Calculated properties

Task: estimate the r²SCAN result for a cadmium dopant on an indium site in InNiRhZr [F-43m, No. 216] (substituted fraction x = 1/8).
Answer: lattice constant a 6.387 Å, mean distance from the doped site to its 8 nearest neighbours 2.783 Å and change in volume per atom -0.172 %

Q: What does r²SCAN give for a neutral yttrium monovacancy (site 1 of 3) in Al4PdY5 [P4/mmm, No. 123] (40-site supercell)?
A: The density of states within about 0.4 eV of the Fermi level is 0.521 states/eV per atom.

Task: estimate the r²SCAN result for a (001)-oriented surface of InIr4Se8 [F-43m, No. 216] (thickness t = 10.6 Å).
Answer: surface energy 0.46 J/m²

Q: What does HSE03 give for a sheet of Hf2ZrTiTe8 [C2/m] (2 layers)?
A: The work function is 4.87 eV.

Task: estimate the PET-OMat-S (machine-learned potential) result for a nitrogen dopant on a sulfur site (site 6 of 7) in ordered Mg0.125Zn0.875S0.875Se0.125 [P3m1, No. 156] (substituted fraction x = 1/21).
Answer: substitution energy 2.80 eV

Q: What does HSE06 give for a palladium dopant on a platinum site in ZnPtSr [Pnma, No. 62] (substituted fraction x = 1/8)?
A: The substitution energy is 0.39 eV.

Q: What does r2SCAN+rVV10 give for a neutral aluminum-on-nickel antisite (next to 8 Al) in Al5CuNi3Ir [P4mm, No. 99] (40-atom cell, chemical potentials of the pure elements)?
A: The formation energy is 1.64 eV.

Q: What does OFR2 give for neutral nitrogen at an interstitial site in TaHfK2O6 [Fm-3m, No. 225] (40-atom cell, chemical potentials of the pure elements) (remark: doubtful: it includes the strain energy of another functional's geometry)?
A: The formation energy is 1.11 eV.